MoC/2.2 nm HfO₂/1 nm SiO₂ (cap plane: 2 Y, contact plane: 3 Ta + 1 Ti) by PBEsol rigid separation -> work of separation 5.61 J/m²
BaPaIr₂ (#59) by r2SCAN -> formation energy -0.64 eV per atom
Au dissolved in Cu at 350°C under +0.6 GPa by LDA (remark: positive pressure is hydrostatic tension) -> solute's relaxation volume 6.80 Å³, attempt frequency 2.70 THz, activation energy of the solute's diffusion 2.08 eV, log10 of the solute's D in cm²/s -19.09
Pt3Ge/Ru(0001) at −1% strain, 200 °C by PBE -> lowest exchange energy with the second layer 0.95 eV, M-CO stretch of atop CO 458 cm⁻¹, C-O stretch of atop CO 2067 cm⁻¹, desorption temperature 311 K, CO coverage 0.095 ML
HgInGaS₄ (#82), (100) slab by r2SCAN -> semilocal ionisation energy 7.03 eV, semilocal electron affinity 5.24 eV
Nb₃V₂Ge₃ (#193) by r2SCAN -> density 8.05 g/cm³, energy above competing phases 24 meV/atom, cohesive energy 5.53 eV/atom, states at Fermi level 0.59 per eV per atom
Y₂Ru₂SnC (#71) by PBEsol -> magnetic moment 0.00 μB per atom
L12 TiRh₃, (100) slab by r2SCAN -> surface energy 2.59 J/m²